* GeSSe (P3m1), two-dimensional structure, thickness 1 layer: PET-OMat-S+D3(BJ) (machine-learned potential) energy of cleavage 0.34 J m⁻²
* ZnSnSe₂ (R3m), two-dimensional structure, 2L: PBE+D3(BJ) energy of cleavage 0.41 J m⁻²